Calculated properties

hexagonal barium vanadium trisulfide [P6_3/mmc], +1.5% shear, axes [0001] and [1-100] | optB88-vdW | density of states within about 0.2 eV of the Fermi level: 0.709 states/eV per atom | spin polarisation near the Fermi level: 81.30 % | largest spin moment on one atom: 0.753 μB
trigonal RuNiCu [P3m1] | r²SCAN | density of states within about 0.2 eV of the Fermi level: 1.063 states/eV per atom
Mn2VSbS5, ultrathin sheet | MS2 | density of states within about 0.2 eV of the Fermi level: 0.151 states/eV per atom | spin polarisation near the Fermi level: 24.64 % | largest spin moment on one atom: 4.238 μB
tetragonal AuLi2AsTe4 [P-42m] | LDA | density of states within about 0.2 eV of the Fermi level: 0.436 states/eV per atom
tetragonal Fe2Co3Ag3 [P4mm], under uniaxial strain of -1.2% in the [100] direction | GGA-PBE | density of states within about 0.2 eV of the Fermi level: 0.811 states/eV per atom | largest spin moment on one atom: 2.927 μB | energy relative to the unstrained cell: 0.634 meV/atom | uniaxial stress, positive in tension: -0.973 GPa
tetragonal PdNiZn2 [P4/mmm] | GGA-PBE | density of states within about 0.2 eV of the Fermi level: 0.423 states/eV per atom | mean Fermi velocity: 5.739 10⁵ m/s | elastic constant C11: 138.7 GPa | elastic constant C12: 154.9 GPa | elastic constant C13: 132.7 GPa | elastic constant C33: 175.2 GPa
MAX-phase Ti2AlN, under biaxial strain of -0.5% in the (10-10) plane | r²SCAN | density of states within about 0.2 eV of the Fermi level: 0.443 states/eV per atom
monoclinic HfNiGeSi [Pm], under biaxial strain of +1.2% in the (001) plane | GGA-PBEsol | density of states within about 0.2 eV of the Fermi level: 0.531 states/eV per atom | mean in-plane stress, positive in tension: 1.964 GPa
tetragonal RuCu2 [I4/mmm], using the CoCu2 cell parameters | GGA-PBE | density of states within about 0.2 eV of the Fermi level: 0.733 states/eV per atom | mean Fermi velocity: 4.635 10⁵ m/s
rhombohedral NbMo [R-3m] | GGA-PBEsol | density of states within about 0.2 eV of the Fermi level: 0.889 states/eV per atom | mean Fermi velocity: 5.908 10⁵ m/s
Ag4Bi [Ccce] | PW91 | density of states within about 0.2 eV of the Fermi level: 0.325 states/eV per atom
orthorhombic PdNi6 [Immm], under biaxial strain of +0.8% in the (010) plane | GGA-PBEsol | density of states within about 0.2 eV of the Fermi level: 1.651 states/eV per atom | spin polarisation near the Fermi level: -79.85 % | largest spin moment on one atom: 0.669 μB | energy relative to the unstrained cell: 0.880 meV/atom | mean in-plane stress, positive in tension: 1.681 GPa
Se [C2/m] | r2SCAN+D3(BJ) (remark: doubtful) | density of states within about 0.2 eV of the Fermi level: 0.126 states/eV per atom
rock-salt ScSe [Fm-3m], +0.8% uniaxial strain along [111] | WC | density of states within about 0.2 eV of the Fermi level: 0.641 states/eV per atom | mean Fermi velocity: 6.247 10⁵ m/s | energy relative to the unstrained cell: 0.466 meV/atom | uniaxial stress, positive in tension: 0.493 GPa
Ge4SnC3 [P3m1] | GFN1-xTB (tight binding) | density of states within about 0.2 eV of the Fermi level: 0.132 states/eV per atom | shear modulus (Hill average): 43.78 GPa | Young's modulus (Hill average): 115.7 GPa | elastic constant C11: 161.7 GPa | elastic constant C12: 71.04 GPa | elastic constant C13: 68.45 GPa
FeB-type YNi, +3.38% shear, axes [010] and [001] | GGA-PBE | density of states within about 0.2 eV of the Fermi level: 0.752 states/eV per atom | energy relative to the unstrained cell: 2.606 meV/atom | shear stress: 1.273 GPa